Simulation summary

formula, theory, d(In-P) to the leaving ligand in the reactant [Å], total Mayer-Wiberg bond order to the leaving ligand, relaxed force constant of the breaking bond [N/m], QTAIM charge of the leaving ligand in the reactant [e], electronic bond dissociation energy without fragment relaxation [kJ mol⁻¹]
gas-phase reaction InBr3(PH3) → InBr3 + PH3, PBE0-D3(BJ), 2.710, 0.49, 54, 0.19, 92